| compound | theory | length of the breaking Ir-I bond in the transition state [Å] | abs(ν_imag) at the TS, rigid slab [cm-1] | net charge on the adsorbate at the saddle point (Bader partitioning) [e] | zero-point vibrational energy correction to the forward reaction barrier [eV] |
|---|---|---|---|---|---|
| IrI* dissociation to Ir* and I* on the Ir(111) surface | rev-vdW-DF2 | 3.20 | 20 | -0.07 | -0.01 |